compound	functional	remark	density [g/cm³]
a-Si5P15Te50S30 (at.%)	r2SCAN+rVV10	a learned potential made the glass; the alloy has partly unmixed	4.23